{"formula": "Pb2SnZrO6", "sg": "P4/mmm", "xc": "MACE-MPA-0 (machine-learned potential)", "cell volume per atom [Å³/atom]": 14}
{"formula": "Cs3Ag3P2", "sg": "R-3m", "xc": "r²SCAN", "a [Å]": 6.406, "cell parameter along the c axis [Å]": 21.55, "volumetric mass density [g/cm^3]": 5.101, "avg. NN distance rNN [Å]": 2.927}
{"formula": "La3TiAl2O9", "sg": "P-3m1", "xc": "r²SCAN", "E_f [eV/atom]": -3.6}
{"formula": "urea phase IV (CH4N2O)", "case": "pressure: 2 GPa", "xc": "HSE06+D3(BJ)", "softest optical mode frequency at q = 0 (negative if unstable) [1/cm]": 96.02}
{"formula": "HfTa2CrC4", "sg": "C2/m", "xc": "MACE-MPA-0 (machine-learned potential)", "cell volume per atom [Å³/atom]": 11}
{"formula": "ordered MgSe0.8Te0.2", "sg": "I4/m", "xc": "GLLB-SC", "reciprocal of the direction-averaged inverse hole effective mass [m_e]": 0.435}
{"formula": "In2Al2Ga2Te5Se", "sg": "Cm", "case": "+4.5% uniaxial strain parallel to [010]", "xc": "HSE06+D3", "calculated E_gap [eV]": 1.3}
{"formula": "Bi2Sb2STe5", "sg": "R3m", "case": "+2% uniaxial strain parallel to [11-20]", "xc": "HSE06+D3", "calculated E_gap [eV]": 0.7}
{"formula": "TiNiSi2", "sg": "P4/mmm", "xc": "WC", "electronic density of states near the Fermi level (within about 0.2 eV) [states/eV per atom]": 0.485, "mean Fermi velocity ⟨vF⟩ [10⁵ m/s]": 4.142}
{"formula": "NaAuH2S2", "sg": "Pm", "case": "at the lattice parameters of NaAgH2S2", "xc": "LDA", "calculated E_gap [eV]": 0.8}
{"formula": "In2Al4P3Sb3", "sg": "P-4m2", "xc": "HSE06", "calculated direct gap Eg,dir [eV]": 1.061}
{"formula": "MgSnS3", "sg": "C2/c", "xc": "GGA-PBEsol", "remark": "doubtful", "reciprocal of the direction-averaged inverse hole effective mass [m_e]": 1.612}